First-principles data

Within MACE-MPA-0 (machine-learned potential), a neutral Se vacancy (VSe) (site 2 of 3) in Pb₇S₃Se₃Te (#1) (28-atom supercell, elemental reference states) is found to have an E_form of 2.06 eV.
A neutral Nb vacancy (Vac_Nb) in NbVP (#157) (27-atom supercell, elemental reference states) was studied in PET-OMAD-S (machine-learned potential), where its E_form equals 2.64 eV.
Within SevenNet-0 (machine-learned potential), a neutral F vacancy (VF) (2-fold site) in CsMgTlF₄ (#107) (35-atom supercell, elemental reference states) is found to have an E_form of 3.79 eV.
Within HSE06, a neutral Pt vacancy (VPt) (12-fold site) in Ba₂CaPt₇B₂ (#12) (36-atom supercell, elemental reference states) (remark: doubtful: it includes the strain energy of another functional's geometry) is found to have an E_form of 1.86 eV.
Within r2SCAN+D3(BJ), a neutral Se vacancy (VSe) (site 2 of 6) in ordered HfSe₁.₅Te₀.₅ (#8) (36-atom supercell, elemental reference states) is found to have an E_form of 4.03 eV.
A neutral O interstitial in Ba3Ti2SnO9 (P-3m1) (30-atom cell, from the pure elements) was studied in r2SCAN, where its E_form equals 1.95 eV.
Within r2SCAN+SOC, a neutral B interstitial (Bᵢ) in HfTi₄NbN₆ (#6) (24-atom supercell, elemental reference states) (remark: doubtful: it includes the strain energy of another functional's geometry) is found to have an E_form of 5.99 eV.
Within r2SCAN+SOC, a neutral Pd vacancy (VPd) (next to 2 Au, 8 Pd and 2 Pt) in PtPd₆Au (#123) (32-atom supercell, elemental reference states) (remark: doubtful: it includes the strain energy of another functional's geometry) is found to have an E_form of 1.16 eV.
Neutral antisite Ru on the Ir sublattice (RuIr) in MgRuIrGe (#216) (32-atom supercell, elemental reference states) was studied in PBEsol, where its E_form equals 0.61 eV.
Within PBEsol, a neutral Sc vacancy in BaScAsO5 (C2/c) (32-atom cell, from the pure elements) is found to have an E_form of 12.54 eV.
A neutral N vacancy (VN) (next to 1 Sc and 5 Y) in YScN₂ (#12) (32-atom supercell, elemental reference states) was studied in PBEsol, where its E_form equals 3.35 eV.
A neutral Te vacancy (VTe) in Cd₇Se₅Te₂ (#119) (28-atom supercell, elemental reference states) was studied in PBEsol, where its E_form equals 2.32 eV.
A neutral Ti self-interstitial (Tiᵢ) in Ti₃GaC (#65) (30-atom supercell, elemental reference states) was studied in PBEsol, where its E_form equals 2.14 eV.
Within PET-OMat-S (machine-learned potential), a neutral B interstitial in Y2NiSi3 (P6/mmm) (24-atom cell, from the pure elements) is found to have an E_form of 1.45 eV.
Neutral antisite Nb on the Al sublattice (NbAl) in NbMo₁₁Al₄ (#121) (32-atom supercell, elemental reference states) was studied in HSE06 (remark: doubtful: it includes the strain energy of another functional's geometry), where its E_form equals 1.58 eV.
Within r2SCAN, a neutral Pd vacancy (VPd) (next to 8 Pd, 2 W and 2 Zn) in WPd₆Zn (#123) (32-atom supercell, elemental reference states) is found to have an E_form of 1.92 eV.